Computed values

| Crystal | Symmetry | System | Theory | Remark | Result |
|---|---|---|---|---|---|
| Fe2MnNi9 | Cmmm | - | MACE-MPA-0 (machine-learned potential) | - | compression modulus 204 GPa |
| Li4P4SiSn | Amm2 | at 12 GPa | LDA | - | mean density of states in a window of roughly ±0.2 eV centred on EF 0.178 states/eV per atom |
| trinickel silicide (Ni3Si) | Pm-3m | - | revPBE | - | mean Fermi velocity ⟨vF⟩ 1.658 10⁵ m/s |
| Co2CuRu | P-6m2 | - | MACE-MPA-0 (machine-learned potential) | without LO-TO splitting | highest Γ-point phonon frequency 231 1/cm |
| As2B2GaP | P3m1 | - | MACE-MPA-0 (machine-learned potential) | - | C44 42.20 GPa; polycrystalline Poisson's ratio ν (Hill average) 0.284; empirical Vickers hardness estimate 7.561 GPa; polycrystalline P-wave velocity 5.912 km/s; shear sound speed (polycrystalline) 3.249 km/s; θD from the mean sound velocity 429.0 K |
| Hf2NiRu | P4/mmm | (001)-plane biaxial strain: +1% | PBEsol | - | calculated band-gap energy 0.00 eV |
| CdCs2O6SSe | R3m | at 1.5 GPa | LAK | doubtful | mh* (harmonic average over directions) 6.919 m0 |
| VPtTe4 | P2/m | - | PBE+D3(BJ) | - | cell volume per atom 24.5 Å³/atom |
| Sc2InN3 | I4/mmm | +0.75% uniaxial strain along [110] | r²SCAN | - | calculated band-gap energy 0.95 eV |
| copper indium oxide (CuInO2) | P3m1 | in the CuGaO2 lattice | PBE+U | - | calculated band-gap energy 0.00 eV |
| Pb2HfTiO6 | P4mm | - | PBEsol | - | cell volume per atom 13.3 Å³/atom |
| Sc3InAlN5 | R3m | - | PET-OMat-S (machine-learned potential) | - | C44 98.16 GPa; polycrystalline Poisson's ratio ν (Hill average) 0.255; polycrystalline P-wave velocity 8.222 km/s; shear sound speed (polycrystalline) 4.714 km/s; θD from the mean sound velocity 696.6 K |
| AsNiSe | Immm | - | vdW-DF-C09 | - | enthalpy of formation -0.03 eV atom⁻¹ |
| Al3Ga2N3As2 | Cm | - | PET-OMat-S (machine-learned potential) | without LO-TO splitting | highest Γ-point phonon frequency 679 1/cm |
| AsLi6NbO8 | P2 | - | SevenNet-l3i5 (machine-learned potential) | - | compression modulus 87 GPa |
| NiPdSi2 | P21 | - | AM05 | - | mean density of states in a window of roughly ±0.2 eV centred on EF 0.295 states/eV per atom |